Simulation summary

Calculations on one He atom in organosilica glass (SiCOH) with equimolar CH3 and Si (model composition Si$_{22}$C$_{22}$O$_{33}$H$_{66}$) with PBE0-D3(BJ) on r2SCAN+rVV10 geometries (remark: not checked against measurements; the glass is a bond-switching model; in some cells the top is approximate, as no saddle converged) yield a median permeation barrier over 5 cells (highest point on the lowest-barrier path through the glass, relative to the free gas) of 0.19 eV and an activation energy for diffusion, from the most stable site to the top of the easiest path through the glass (median of 5 cells) of 0.23 eV.
With r2SCAN on r2SCAN+rVV10 geometries, we obtain for one Ar atom in phosphosilicate glass (P/Si molar ratio 0.125, simulated as Si$_{32}$P$_4$O$_{74}$) (at one cell's bottleneck, in a ring of 9 Si, 1 P and 10 O atoms, centred 2.23 Å from the nearest atom of the undisturbed glass, closest contact Ar to O 2.70 Å) (remark: not checked against measurements; the glass is a bond-switching model) an E$_a$ for permeation (highest transition state on the easiest route through the glass vs. the free gas) of 1.27 eV and an energy barrier for diffusion along the easiest path through the glass (highest point minus lowest-energy site) of 1.15 eV.
Calculations on one Xe atom in amorphous carbon-doped silicon oxide (SiCOH) with a methyl/Si molar ratio of two thirds (represented by Si$_{27}$C$_{18}$O$_{45}$H$_{54}$) (at one cell's bottleneck, centred 2.39 Å from the nearest atom of the undisturbed glass, closest contact Xe to H 2.91 Å) with r2SCAN on r2SCAN+rVV10 geometries (remark: not checked against measurements; the glass is a bond-switching model) yield an E$_a$ for permeation (highest transition state on the easiest route through the glass vs. the free gas) of 0.76 eV and an energy barrier for diffusion along the easiest path through the glass (highest point minus lowest-energy site) of 0.66 eV.
With r2SCAN on r2SCAN+rVV10 geometries, we obtain for one triplet O2 molecule in low-density a-SiO$_2$ (at one cell's bottleneck, in a ring of 8 Si and 8 O atoms, centred 2.37 Å from the nearest atom of the undisturbed glass, closest contact O to O 2.59 Å) (remark: not checked against measurements; the glass is a bond-switching model; the search can miss sites where the gas takes an electron or reacts) an E$_a$ for permeation (highest transition state on the easiest route through the glass vs. the free gas) of 0.50 eV and an energy barrier for diffusion along the easiest path through the glass (highest point minus lowest-energy site) of 0.60 eV.
Calculations on one CO molecule in organosilicate glass (SiCOH) with CH2 as a quarter of its bridges (modelled as Si32C16O48H32) (at one cell's bottleneck, in a ring of 7 Si, 1 C and 6 O atoms, centred 2.02 Å from the nearest atom of the undisturbed glass, closest contact O to H 2.13 Å) with PBE0-D3(BJ) on r2SCAN+rVV10 geometries (remark: not checked against measurements; the glass is a bond-switching model) yield an E$_a$ for permeation (highest transition state on the easiest route through the glass vs. the free gas) of 1.03 eV and an energy barrier for diffusion along the easiest path through the glass (highest point minus lowest-energy site) of 1.35 eV.
With PBE0-D3(BJ) on r2SCAN+rVV10 geometries, we obtain for one H2 molecule in amorphous-phase Si$_3$N$_4$ (at one cell's bottleneck, in a ring of 5 Si and 5 N atoms, centred 1.87 Å from the nearest atom of the undisturbed glass, closest contact H to N 1.94 Å) (remark: not checked against measurements; a learned potential made the glass; for the intact gas, which may also react with the glass) an E$_a$ for permeation (highest transition state on the easiest route through the glass vs. the free gas) of 1.74 eV and an energy barrier for diffusion along the easiest path through the glass (highest point minus lowest-energy site) of 1.84 eV.
With r2SCAN+rVV10, we obtain for one Ne atom in amorphous hydrogenated silicon carbonitride (a-SiCN:H) containing 39 at.% hydrogen (Si$_{36}$N$_{22}$C$_{28}$H$_{54}$ model) (at one cell's bottleneck, centred 2 Å from the nearest atom of the undisturbed glass, closest contact Ne to H 2.13 Å) (remark: not checked against measurements; the glass is a bond-switching model) an E$_a$ for permeation (highest transition state on the easiest route through the glass vs. the free gas) of 0.07 eV, an energy barrier for diffusion along the easiest path through the glass (highest point minus lowest-energy site) of 0.19 eV and a change in the permeation barrier due to zero-point motion of 0.02 eV.
Calculations on one N2 molecule in amorphous-phase ZrO$_2$ (at one cell's bottleneck, centred 1.51 Å from the nearest atom of the undisturbed glass, closest contact N to O 2.03 Å) with PBE0-D3(BJ) on r2SCAN+rVV10 geometries (remark: not checked against measurements; a learned potential made the glass; for the intact gas, which may also react with the glass; one of the path's saddles is unconfirmed, so the barrier may be too low; a lower path may be missing) yield an E$_a$ for permeation (highest transition state on the easiest route through the glass vs. the free gas) of 5.25 eV and an energy barrier for diffusion along the easiest path through the glass (highest point minus lowest-energy site) of 3.51 eV.